Computed values

The Cs_Ba defect in RuBa₃NaO₆ (space group R3̄c) (1-in-12 replacement) was studied in PBEsol (remark: not the ground state), where its ΔE_sub equals 3.59 eV.

Br substituting for S (site 1 of 3) in AgCu2PS4 (space group Pmn21) (1 in 16) was studied in PBEsol, where its ΔE_sub equals 0.87 eV.

The S_P defect (site 2 of 3) in Al₂In₄P₃As₃ (space group Pmm2) (1-in-6 replacement) was studied in r2SCAN+D3(BJ)+SOC, where its ΔE_sub equals 0.36 eV.

The Ge_Si defect (site 8 of 10) in SnSi₅ (space group P1) (1-in-30 replacement) was studied in PET-OMAD-S (machine-learned potential), where its ΔE_sub equals -0.01 eV.

The Ni_Fe defect in Fe₂O₃ (space group R3̄c) (1-in-16 replacement) was studied in PBEsol (remark: doubtful: the cells may be in different spin or electronic states, so their differences needn't come from the stated change), where its ΔE_sub equals 0.87 eV.

The Si_P defect (site 2 of 2) in Al₃P₂As (space group P2₁) (1-in-16 replacement) was studied in LDA (remark: doubtful: it includes the strain energy of another functional's geometry), where its ΔE_sub equals 2.58 eV.

The Al_In defect in Ga₃InAs₂Sb₂ (space group C2) (1-in-4 replacement) was studied in LDA (remark: doubtful: it includes the strain energy of another functional's geometry), where its ΔE_sub equals -0.31 eV.

Zr substituting for Al (6-fold site) in Pt2Al3 (space group P-3m1) (1 in 18) was studied in r2SCAN+SOC (remark: doubtful: it includes the strain energy of another functional's geometry), where its ΔE_sub equals 1.10 eV.

Within PBEsol, the Ga_Cd defect (site 2 of 5) in ZnCd₇S₈ (space group Amm2) (1-in-14 replacement) is found to have a ΔE_sub of 0.66 eV.

The Ga_Ge defect (site 2 of 2) in Ge₂ZrTiO₆ (space group R3m) (1-in-6 replacement) was studied in r2SCAN, where its ΔE_sub equals 0.51 eV.

The Ta_Mo defect in MoV₂TiN₄ (space group P3m1) (1-in-4 replacement) was studied in HSE06, where its ΔE_sub equals -1.72 eV.

Within PBEsol, the Au_Cu defect in Al₂Cu₄Y (space group I4/mmm) (1-in-16 replacement) is found to have a ΔE_sub of -0.55 eV.

Pb substituting for Sb (6-fold site) in LaSb5O12 (space group R-3m) (1 in 10) was studied in HSE06 (remark: doubtful: it includes the strain energy of another functional's geometry), where its ΔE_sub equals 4.85 eV.

Within r2SCAN, the Hf_Sn defect in SnSr₂O₄ (space group P4₂/ncm) (1-in-4 replacement) is found to have a ΔE_sub of -5.70 eV.

The K_Sr defect (site 1 of 2) in Ti₄Sr₃BaO₁₂ (space group P4/mmm) (1-in-6 replacement) was studied in PBEsol, where its ΔE_sub equals 4.46 eV.

The S_Cl defect in rhombohedral YOCl (1-in-8 replacement) was studied in HSE06+D3(BJ) (remark: doubtful: it includes the strain energy of another functional's geometry), where its ΔE_sub equals 3.35 eV.

Within WC, In substituting for Ag (4-fold site) in Sr2Ag3ZnAl4 (space group C222) (1 in 9) (remark: doubtful: it includes the strain energy of another functional's geometry) is found to have a ΔE_sub of -0.10 eV.

Within r2SCAN, the Si_Ga defect (4-fold site) in AlGa₄N₃P₂ (space group C2) (1-in-12 replacement) is found to have a ΔE_sub of 0.79 eV.

Within PBEsol, the P_Ge defect (site 1 of 3) in Ge₃Si₃C₄ (space group Imm2) (1-in-15 replacement) (remark: doubtful: it relaxed to a cell whose proportions differ from the given one's by over 8%) is found to have a ΔE_sub of 0.67 eV.

Within PET-OMat-S (machine-learned potential), the As_Pt defect in A15 PtMo₃ (1-in-8 replacement) is found to have a ΔE_sub of 0.20 eV.

The Pb_Ga defect in GaIn₅Se₃S₃ (space group P3m1) (1-in-4 replacement) was studied in HSE06+D3(BJ) (remark: doubtful: it includes the strain energy of another functional's geometry), where its ΔE_sub equals 1.77 eV.

The In_Ga defect in GaCsSe₂ (space group C2/c) (1-in-8 replacement) was studied in HSE06, where its ΔE_sub equals 0.33 eV.

The Cd_As defect in beta-As₂Te₃ (1-in-14 replacement) was studied in rev-vdW-DF2, where its ΔE_sub equals -0.36 eV.

Within SevenNet-0 (machine-learned potential), the Sn_Sb defect (8-fold site) in Zn₂CaSb₂ (space group Amm2) (1-in-12 replacement) (remark: doubtful: it relaxed to a cell whose proportions differ from the given one's by over 8%) is found to have a ΔE_sub of 0.51 eV.